| compound | case | method | remark | sum of the two in-plane components of the infrared intensity per cell [km/mol] |
|---|---|---|---|---|
| amorphous SiO₂ with a surface OH density of 4.1 nm⁻² | band of the Si-O stretch of OH bonded to Si (mixed with the bend of OH bonded to Si; motion of the slab's own bonds; the higher in wavenumber of 2 such; one mode per cell) at the reacting site after the step O-H* + SiH3(NiPr2) → O-SiH3* + HNiPr2, 1.5 nm² per periodic cell | DFT (PBEsol) | not checked against measurements; one small patch, and a learned potential made the glass; the product may have lower forms; rough, from few k-points | 29 |